Simulation summary

| Formula | Symmetry | Case | Functional | Remark | Result |
|---|---|---|---|---|---|
| alpha-quartz silica | P3221, no. 154 | P_Si–Zr_Si, charge-state-specific ground-state geometry | HSE06 | not checked against measurements | lowest principal value of the elastic dipole (positive if it expands the crystal) (charge +1, Fermi level at the valence band top) -4.1 eV; middle principal value of the elastic dipole (positive if it expands the crystal) (charge +1, Fermi level at the valence band top) 2.9 eV; highest principal value of the elastic dipole (positive if it expands the crystal) (charge +1, Fermi level at the valence band top) 9.1 eV |
| galena (lead sulfide) | - | Mn_Pb | r2SCAN+rVV10 with HSE06 band edges | this method missed its lab check | only stable charge 0.00 e |